| Crystal | Space group | Case | Method | Remark | Axial hyperfine parameter b of ⁹¹Zr (defined by A∥ = a + 2b) [MHz] |
|---|---|---|---|---|---|
| monoclinic ZrO2 | P21/c | C on O's site next to Ga on Zr's site, charge 0, spin 1/2, on the O site with 3 Zr at a mean 2.09 Å, about C1 symmetry, nucleus: Zr with 7 O at 2.04 to 2.35 Å, 3.32 Å from the atom with the most spin | PBEsol on HSE06 geometries | this charge is never the stable one; the isotropic part lacks core polarization | -1.81 |